KYGe2Br8 (P-1, No. 2) by r2SCAN+rVV10 => NN Ge–Br separation 2.46 angstrom, NN Y–Br separation 2.76 angstrom, NN K–Br separation 3.15 angstrom
La3ZnGaSe7 (P63, No. 173) by r2SCAN+rVV10 => NN Ga–Se separation 2.37 angstrom, NN Zn–Se separation 2.37 angstrom, NN La–Se separation 2.98 angstrom
KMnIn2Cl5 (Cmc21, No. 36) by r2SCAN+U+rVV10 => NN Mn–Cl separation 2.43 angstrom, NN In–Cl separation 3.01 angstrom, NN K–Cl separation 3.04 angstrom
CsTlGeSeS2 (C2/m, No. 12) by r2SCAN+rVV10 => NN Ge–S separation 2.18 angstrom, NN Ge–Se separation 2.30 angstrom, NN Tl–S separation 2.96 angstrom, NN Cs–S separation 3.53 angstrom
C22H14BrN3 (Cc, No. 9) by r2SCAN+rVV10 => NN H–N separation 1.01 angstrom, NN C–H separation 1.08 angstrom, NN C–N separation 1.16 angstrom, smallest carbon–carbon separation d_min 1.39 angstrom, NN C–Br separation 1.90 angstrom
CaLaIn2 (P4/mmm) by r2SCAN => NN Ca–In separation 3.39 angstrom, NN La–In separation 3.39 angstrom
Ni14GaSb (P4/mmm, No. 123) by r2SCAN => smallest nickel–nickel separation d_min 2.43 angstrom, NN Ni–Ga separation 2.52 angstrom, NN Ni–Sb separation 2.52 angstrom
Mg2Rh4Pt2B (I4/mmm) by r2SCAN => NN Rh–B separation 2.05 angstrom, NN Pt–B separation 2.07 angstrom, NN Mg–Pt separation 2.81 angstrom
Mn2Nb3VO12 (Pc, No. 7) by r2SCAN+U => NN V–O separation 1.66 angstrom, NN Nb–O separation 1.80 angstrom, NN Mn–O separation 2.11 angstrom
Sn5Te7 (C2/m, No. 12) by r2SCAN+rVV10 => NN Sn–Te separation 2.94 angstrom
La2Zn2Al (Cmmm, No. 65) by r2SCAN => smallest zinc–zinc separation d_min 2.67 angstrom, NN Zn–Al separation 2.77 angstrom, NN La–Zn separation 3.20 angstrom
C9H9NO2S (P-1, No. 2) by r2SCAN+rVV10 => NN C–H separation 1.08 angstrom, NN C–N separation 1.15 angstrom, smallest carbon–carbon separation d_min 1.39 angstrom, NN O–S separation 1.45 angstrom
Y3Rh9Sn3B2 (P-62m) by r2SCAN => NN Rh–B separation 2.26 angstrom, NN Rh–Sn separation 2.68 angstrom, NN Y–Rh separation 2.87 angstrom
CaAg4Ga2 (P42/mnm, No. 136) by r2SCAN => NN Ag–Ga separation 2.63 angstrom, NN Ca–Ga separation 3.22 angstrom
SrAgCrTe3 (P21/m, No. 11) by r2SCAN+rVV10 => NN Cr–Te separation 2.73 angstrom, NN Ag–Te separation 2.78 angstrom, NN Sr–Te separation 3.36 angstrom
La4CuSn8 (Pmm2, No. 25) by r2SCAN => NN Cu–Sn separation 2.55 angstrom, smallest tin–tin separation d_min 2.88 angstrom, NN La–Sn separation 3.30 angstrom
AlI4 (P-1, No. 2) by r2SCAN+rVV10 => NN Al–I separation 2.47 angstrom, smallest iodine–iodine separation d_min 2.74 angstrom
SrRuGe3 (I4mm, No. 107) by r2SCAN => NN Ru–Ge separation 2.38 angstrom, NN Sr–Ge separation 3.27 angstrom
Ag3Te2Se4 (C2/m, No. 12) by r2SCAN+rVV10 => NN Te–Se separation 2.52 angstrom, NN Ag–Se separation 2.60 angstrom
K2CeNp2S6 (C2/m, No. 12) by r2SCAN+rVV10 => NN Ce–S separation 2.77 angstrom, NN Np–S separation 2.77 angstrom, NN K–S separation 3.22 angstrom
Pb4La3BiO14 (C2, No. 5) by r2SCAN => NN Pb–O separation 2.13 angstrom, NN Bi–O separation 2.32 angstrom, NN La–O separation 2.38 angstrom
Cs2NaCmBr6 (Fm-3m, No. 225) by r2SCAN+rVV10 => d_NN(Cm–Br) 2.82 angstrom, NN Na–Br separation 2.83 angstrom, NN Cs–Br separation 4.00 angstrom
Na4PuO4 (C2/m, No. 12) by r2SCAN => NN Pu–O separation 2.18 angstrom, NN Na–O separation 2.30 angstrom
Ce2GaNbN5 (Cmc21, No. 36) by r2SCAN => NN Ga–N separation 1.90 angstrom, NN Nb–N separation 1.97 angstrom, NN Ce–N separation 2.35 angstrom
AcPdRuO6 (P-31c, No. 163) by r2SCAN => NN Ru–O separation 1.95 angstrom, NN Pd–O separation 2.00 angstrom, NN Ac–O separation 2.51 angstrom
C14H9IN4O2 (P21, No. 4) by r2SCAN+rVV10 => NN C–H separation 1.08 angstrom, NN O–N separation 1.22 angstrom, smallest nitrogen–nitrogen separation d_min 1.29 angstrom, NN C–N separation 1.35 angstrom, smallest carbon–carbon separation d_min 1.38 angstrom, NN C–I separation 2.11 angstrom
Fr2RbCoF6 (Immm, No. 71) by r2SCAN+U => NN Co–F separation 1.92 angstrom, NN Rb–F separation 2.70 angstrom, NN Fr–F separation 3.28 angstrom
La2GeSi3 (Pmm2, No. 25) by r2SCAN => smallest silicon–silicon separation d_min 2.36 angstrom, NN Ge–Si separation 2.46 angstrom, NN La–Si separation 3.21 angstrom, NN La–Ge separation 3.25 angstrom
FeRhIr2 (I-4m2, No. 119) by r2SCAN => NN Fe–Ir separation 2.68 angstrom, NN Fe–Rh separation 2.68 angstrom, NN Rh–Ir separation 2.68 angstrom
Ti2FeCo3 (P-3m1, No. 164) by r2SCAN => NN Ti–Co separation 2.50 angstrom, NN Fe–Co separation 2.54 angstrom
CaMgZn (P-62m, No. 189) by r2SCAN => NN Mg–Zn separation 2.83 angstrom, NN Ca–Zn separation 3.15 angstrom
C15H17ClCuN2O2 (P-1, No. 2) by r2SCAN+rVV10 => NN Cu–Cl separation 2.25 angstrom